Calculated properties

amorphous Al2O3 with 7.2 F per nm², reaction Al* + 3 F* + HCl(g) → Al vacancy + AlF2Cl(g) + HF(g) at a top Al atom (originally bonded to 2 O and 2 F), 1.11 nm² cell / r²SCAN+rVV10 (remark: this method missed its lab check on which materials etch; one patch of a glass that a learned potential made; the surface is metastable, as it has a lower form) / overall reaction energy per atom removed: 3.54 eV
HfF4(100) carrying one additional HfF4 formula unit, reaction Hf* + 4 F* + 4 CH4(g) → Hf(CH3)4(g) + 4 HF(g) at the added Hf atom (originally bonded to 6 F), periodic surface cell, 1.52 nm² in area / rev-vdW-DF2//r²SCAN+rVV10 (remark: r2SCAN+rVV10 missed its lab check on which materials etch) / overall reaction energy per atom removed: 11.00 eV
glassy AlF3, reaction Al* + 3 F* + Hhfac(g) → Al vacancy + AlF2(hfac)(g) + HF(g) at a top Al atom (originally bonded to 5 F), periodic surface cell, 1.39 nm² in area / HSE06-D3(BJ)//r²SCAN+rVV10 (remark: r2SCAN+rVV10 missed its lab check on which materials etch; one site of one small amorphous model) / overall reaction energy per atom removed: 3.00 eV